Calculations on a (110)-oriented MoC surface in F$\bar{4}$3m (8.2 Å film) with GGA-PBEsol yield a work function of 4.97 eV. When MoC (phase not stated) is measured, the work function is 3.8 eV. With GGA-PBEsol, we obtain for a (11$\bar{2}$0)-oriented Pb$_{3}$S$_{2}$Se surface in P$\bar{3}$m1 (4.2 Å film) an electron affinity of 3.18 eV. Calculations on ordered In$_{0.375}$Ga$_{0.375}$Al$_{0.25}$As in Pm with GGA-PBEsol (remark: doubtful: the gap is so narrow that the bands may be inverted) yield a hole mass (harmonic mean over directions) of 0.060 m_e. Calculations on a neutral Ni-on-Rh antisite defect in RhNiAl$_{2}$ in P4/mmm (32-atom cell) with GGA-PBE yield a density of states within about 0.4 eV of the Fermi level of 0.438 states/eV per atom. Calculations on a neutral vacancy on the Ge sublattice (site 4 of 6) in SnSi$_{5}$Ge$_{6}$ in P3m1 (36-atom cell, from the pure elements) with revPBE (remark: doubtful: it includes the strain energy of another functional's geometry) yield a formation energy of 2.36 eV. With PBE+rVV10L, we obtain for a (010)-oriented IrPtO$_{4}$ surface in Cmmm (12.9 Å film) a density of states within about 0.2 eV of the Fermi level of 0.601 states/eV per atom. Calculations on the (100) surface of Pt4Pd in C2/m (8.0 Å film) with PW91 yield a density of states within about 0.2 eV of the Fermi level of 1.746 states/eV per atom. Calculations on a neutral Ga-on-Al antisite defect (site 1 of 3) in InGa$_{2}$Al$_{3}$N$_{6}$ in P3m1 (36-atom cell) with GGA-PBE yield a mean outward shift of the defect site's first shell of neighbours of 0.055 Å and a largest shift of a host atom of 0.059 Å. With SevenNet-0 (machine-learned potential), we obtain for MoGeSi in Cmcm a volume of 14.6 Å³ per atom. With r²SCAN, we obtain for Ge substituting for Al (site 5 of 5) in WMoAl10 in P312 (1 in 40) a density of states within about 0.4 eV of the Fermi level of 0.197 states/eV per atom. Calculations on a neutral vacancy on the Ge sublattice in Ti$_{2}$CGe MAX phase in P6$_{3}$/mmc (32-atom cell, from the pure elements) with PET-OMAD-S (machine-learned potential) yield a formation energy of 2.44 eV. With PBE+D3(BJ), we obtain for BiSbTe$_{3}$ in R3m a volume of 32.6 Å³ per atom. With r²SCAN+rVV10, we obtain for a neutral Nb-on-Ta antisite defect in Ta$_{2}$NbSi$_{6}$ in C222 (36-atom cell, from the pure elements) (remark: doubtful: it includes the strain energy of another functional's geometry) a formation energy of -0.23 eV. Calculations on a (100)-oriented Cu$_{3}$Al$_{2}$ surface in C2/m (3.5 Å film) with GGA-PBE yield a work function of 4.25 eV. With GGA-PBEsol, we obtain for a (111)-oriented SnF$_{2}$ surface in Fm$\bar{3}$m (6.7 Å film) (remark: doubtful) a mean distance to the nearest neighbour of 2.251 Å, a distance between the film's outermost nuclei of 3.782 Å and a shortest distance between two atoms of 2.184 Å. Calculations on a neutral S interstitial in Hf2S3Se in P3m1 (24-atom cell, from the pure elements) with AM05 (remark: doubtful: it includes the strain energy of another functional's geometry) yield a formation energy of 1.14 eV.